Crystal	System	Method	Remark	Excess energy over bulk rutile (space group P42/mnm) and isolated HF at 0 K [meV per cation]	Energy of the bulk counterpart above bulk rutile (P42/mnm) [meV per cation]
a free-standing (001) film of 6 cation layers cut from brookite (Pbca) TiO2	indexed on a 9.2 × 5.4 × 5.1 Å cell, with 5 HF taken up on each face per 50 Å² cell	PBEsol on r²SCAN+rVV10 geometries	not checked against measurements; these methods wrongly put other TiO2 phases below rutile	-319.7	-41.9